Computed values

formula  symmetry  functional  remark  net spin moment [μB/atom]
O4 Th1 Ti1  I4$_1$/amd, No. 141  r²SCAN+rVV10  -  0.0
YZr3Ir2  Fd-3m  r2SCAN  -  0.0
Ba6 O18 Pt1 Ti5  P3m1, No. 156  HSE06  -  0.0
Se3 Ti1  P2$_1$/m, No. 11  r²SCAN+D4  -  0.0
P3 Re1  Pnma, No. 62  r2SCAN  -  0.0
Cd1 N3 O6 Tl1  R3, No. 146  r²SCAN+rVV10  -  0.0
Ba3 N4 O9 Si6  P3, No. 143  r2SCAN  -  0.0
B2 Ir3 Pr1  P6/mmm, No. 191  PBEsol  4f moments left out  0.0